Simulation summary

rev-vdW-DF2 run on SiSiSi on Mo(321) (remark: an adsorbate's atoms are at most weakly bonded to each other) finished: net Bader charge on the adsorbate = -1.03 e, work function change on adsorption (one adsorbate per 1.11 nm²) = 0.22 eV, highest harmonic wavenumber of the adsorbate = 280 cm-1
rev-vdW-DF2 run on RuF adsorbed on Ru(0001) precovered with 5.9 I per nm², 1.02 nm² cell finished: net Bader charge on the adsorbate = -0.30 e, work function change on adsorption = -0.03 eV, highest harmonic wavenumber of the adsorbate = 403 cm-1